When Ru (ruthenium) (Fm-3m, cubic) ([11-2] shear on (111) at fixed hydrostatic p = 8 GPa, other σij relaxed, σ and ε taken with respect to the unsheared state at p) is calculated with PBEsol (remark: not checked against measurements; in r2SCAN an instability sets in before the peak), the ideal shear strength τ_max (first peak of true stress vs. strain) is 26.1 GPa and the engineering shear strain γ at the ideal shear strength is 21 %. We ran rev-vdW-DF2 on WS2 (tungsten disulfide) (P63/mmc, hexagonal) (polytype 2H, shear plane (0001), shear direction [2-1-10], other σij = 0) (remark: the same calculation in r2SCAN+rVV10 missed its lab check) and found that its ideal shear strength τ_max (first peak of true stress vs. strain) is 0.69 GPa. We ran PBEsol on BP (boron phosphide) (F-43m, cubic) ((111)[11-2] shear loading, all other σij = 0) (remark: the same calculation in r2SCAN missed its lab check; another distortion may set in much earlier) and found that its ideal shear strength τ_max (first peak of true stress vs. strain) is 26.2 GPa. We ran PBEsol on an ordered alloy with Si on 1 of 8 P sites in InP (indium phosphide) (F-43m, cubic) (electrically neutral F-43m cell of In8P7Si, shear loading along [11-2] on (111), fully relaxed apart from the imposed shear) (remark: not checked against measurements; earlier instabilities weren't tested) and found that its ideal shear strength τ_max (first peak of true stress vs. strain) is 3.70 GPa, its engineering shear strain γ at the ideal shear strength is 33.5 % and its relative change in theoretical shear strength compared with the undoped material is -6.9 %. When an ordered alloy with In on 1 of 4 Ga sites in GaN (gallium nitride) (P63mc, hexagonal) (wurtzite-type, uncharged Ga3InN4 cell with P3m1 symmetry, In ordered into full (0001) monolayers, shear plane (10-10), shear direction [-12-10], stress-free in all other components) is calculated with r2SCAN (remark: not checked against measurements; earlier instabilities weren't tested), the ideal shear strength τ_max (first peak of true stress vs. strain) is 15.8 GPa, the engineering shear strain γ at the ideal shear strength is 28 % and the relative change in theoretical shear strength compared with the undoped material is -23.4 %. When Fe (iron) (Im-3m, cubic) ((123)[11-1] shear loading, all other σij = 0) is calculated with PBEsol (remark: this method missed its lab check; functionals differ widely for this metal), the ideal shear strength τ_max (first peak of true stress vs. strain) is 11.7 GPa and the theoretical shear strength normalised by the shear modulus is 0.131.